DFT results

Task: estimate the PBEsol result for a (001)-oriented ScAlO3 perovskite surface (Pnma, orthorhombic) (film thickness 9.9 Å).
Answer: CBM depth below vacuum 2.87 eV

Q: What does PBEsol give for a (11-20)-oriented TiAl surface (P-6m2, hexagonal) (film thickness 7.1 Å)?
A: The specific surface energy is 1.70 J/m^2.

Task: estimate the PBE result for manganese at the zirconium position (MnZr) in ZrTaC2 (R-3m, rhombohedral) (1 out of 7).
Answer: electronic DOS in a window of about ±0.4 eV centered on the Fermi energy 0.335 states/eV per atom, spin polarisation in the vicinity of the Fermi level 8.18 %, net spin magnetisation per cell 2.7 μB and maximum local spin moment 2.676 μB

Q: What does revPBE give for hcp Zn (P6_3/mmc, hexagonal)?
A: The electronic DOS in a window of about ±0.2 eV centered on the Fermi energy is 0.196 states/eV per atom and the Fermi velocity averaged over the Fermi surface is 13.84 10⁵ m/s.

Task: estimate the revTPSS result for a (110)-oriented Cs2TiCl4Br2 surface (Imm2, orthorhombic) (film thickness 18.0 Å) (remark: doubtful: it includes the strain energy of another functional's geometry).
Answer: specific surface energy 0.04 J/m^2

Task: estimate the PBEsol result for Mg2CuAuF6 (Fm-3m).
Answer: volume per atom 11.8 A^3/atom

Task: estimate the PBE result for NaCr2S4 (P2/m, monoclinic).
Answer: electronic DOS in a window of about ±0.2 eV centered on the Fermi energy 0.711 states/eV per atom, spin polarisation in the vicinity of the Fermi level 97.77 % and maximum local spin moment 2.477 μB

Q: What does revTPSS give for the (11-20) surface of Zn2SSe (P3m1) (7.8 Å film)?
A: The ionization energy is 6.05 eV.

Q: What does PBE give for K2PtH4 (I4/mmm, tetragonal)?
A: The computed direct band gap is 2.725 eV.

Task: estimate the LDA result for the (0001) surface of β-Ge3N4 (P63/m) (7.8 Å film).
Answer: computed direct band gap 0.637 eV

Task: estimate the PBE result for hexagonal close-packed Os.
Answer: electronic DOS in a window of about ±0.2 eV centered on the Fermi energy 0.614 states/eV per atom and Fermi velocity averaged over the Fermi surface 7.736 10⁵ m/s

As measured, La2Al2O6 (R-3c) has a formation enthalpy of -3588 kJ/mol (298 K).
Q: What does SevenNet-l3i5 (machine-learned potential) give for LaAlO3 (I4/mcm, tetragonal)?
A: The formation energy per atom is -3.31 eV per atom.